When a rhombohedral V3Mo2(11-20) slab (space group R-3m) (6.3-Å-thick slab) is calculated with r2SCAN+SOC, the E_vac − EF is 4.8 eV. We ran DFT-HSE06 on the (110) surface of ScIrCoSn (space group F-43m) (4.4 Å film) and found that its E_vac − EF is 3.6 eV. When a rhombohedral Cu7Al6(10-11) slab (space group R-3m) (8.3-Å-thick slab) is calculated with DFT-HSE06, the E_vac − EF is 4.6 eV. When a (010) film of La5FeAg2 (about 12 Å thick (on the ordered crystal's own axes)) is calculated with DFT-r2SCAN, the E_vac − EF is 3.0 eV. We ran DFT-HSE06 on a (10-10)-oriented slab of Ca3RhIn3Ge2 (ca. 13 Å thick, in the ordered crystal's own setting, outermost Ca sites occupied by Ba) and found that its E_vac − EF is 2.3 eV. When a rock salt SnAs(110) slab (space group Fm-3m) (4.0-Å-thick slab) is calculated with DFT-r2SCAN, the E_vac − EF is 5.1 eV. When an orthorhombic VCoNi2Si5(010) slab (space group Imm2) (7.6-Å-thick slab) is calculated with DFT-HSE06, the E_vac − EF is 4.7 eV. We ran vdW-DF3-opt1 on a hexagonal Ti4SiC2As(11-20) slab (space group P-6m2) (7.7-Å-thick slab) and found that its E_vac − EF is 4.0 eV. When a tetragonal Hf4AlP(101) slab (space group P4/mcc) (8.2-Å-thick slab) is calculated with DFT-r2SCAN, the E_vac − EF is 3.6 eV. When a tetragonal YPdBC(100) slab (space group P4/nmm) (11.1-Å-thick slab) is calculated with DFT (LDA), the E_vac − EF is 4.0 eV. When the (110) surface of PtNiSb4 (space group P2/m) (12.6 Å film) is calculated with rVV10, the E_vac − EF is 4.8 eV. We ran DFT-HSE06 on a tetragonal MoIr5Al4(101) slab (space group P4/mmm) (11.4-Å-thick slab) and found that its E_vac − EF is 3.8 eV. We ran DFT (LDA) on an As-for-Se substitution in a sheet of HfSe2 (1-in-32 replacement) (remark: doubtful) and found that its E_vac − EF is 5.9 eV. When a monoclinic Ta3Mo(100) slab (space group C2/m) (13.8-Å-thick slab) is calculated with DFT-PBEsol, the E_vac − EF is 4.8 eV. When a tetragonal NbWO4(110) slab (space group I41md) (9.8-Å-thick slab) is calculated with DFT-PBEsol, the E_vac − EF is 5.0 eV. We ran DFT-r2SCAN on an α-TiPt(110) slab (7.1-Å-thick slab) and found that its E_vac − EF is 4.2 eV. When a hexagonal La3Pd2CuAl3(10-10) slab (space group P-62m) (12.5-Å-thick slab) is calculated with DFT-r2SCAN, the E_vac − EF is 2.4 eV. When a hexagonal RuIr3(10-11) slab (space group P63/mmc) (9.6-Å-thick slab) is calculated with DFT-HSE06, the E_vac − EF is 4.9 eV. When an orthorhombic TaSn2(010) slab (space group Fddd) (4.9-Å-thick slab) is calculated with DFT-HSE06, the E_vac − EF is 4.2 eV. We ran r2SCAN-L on a (110)-oriented slab of TaNiGa (roughly 12 angstroms thick) and found that its E_vac − EF is 4.3 eV. When a monoclinic ordered Hf0.5Ti0.5Ni(010) slab (space group P21/m) (7.9-Å-thick slab) is calculated with DFT-r2SCAN, the E_vac − EF is 4.1 eV. When the (100) surface of Hf2ZrCN2 (space group Immm) (9.7 Å film) is calculated with DFT-PBEsol, the E_vac − EF is 3.1 eV. We ran DFT (LDA) on a hexagonal Ca3Mg4(10-10) slab (space group P63/m) (8.1-Å-thick slab) and found that its E_vac − EF is 3.0 eV. We ran DFT-PBEsol on a monoclinic La2PdNiCu(001) slab (space group P21/m) (14.0-Å-thick slab) and found that its E_vac − EF is 3.3 eV. We ran DFT-r2SCAN on an orthorhombic YNiIn2(001) slab (space group Cmcm) (7.3-Å-thick slab) and found that its E_vac − EF is 4.0 eV. When an orthorhombic NbVC(100) slab (space group Pnma) (15.7-Å-thick slab) is calculated with BLYP, the E_vac − EF is 3.3 eV. When a (100)-oriented slab of SrRhZn (ca. 9 Å thick, in the ordered crystal's own setting, outermost Rh sites occupied by Ru) is calculated with DFT-HSE06 (remark: doubtful), the E_vac − EF is 2.2 eV. We ran vdW-DF2 on a monoclinic Co5Ni2(001) slab (space group C2/m) (5.4-Å-thick slab) and found that its E_vac − EF is 4.7 eV. When a (11-20)-oriented slab of Ba6Pd2Zn (~8 Å thick, indexed on the ordered crystal's axes) is calculated with DFT-PBEsol, the E_vac − EF is 2.3 eV. When a hexagonal Sr3IrN3(0001) slab (space group P63/m) (13.1-Å-thick slab) is calculated with SG4, the E_vac − EF is 2.7 eV. When a rhombohedral Sc2SbS(11-20) slab (space group R3m) (3.7-Å-thick slab) is calculated with mBEEF, the E_vac − EF is 4.1 eV. When a sheet of Ge2Te3 is calculated with BLYP, the E_vac − EF is 5.0 eV.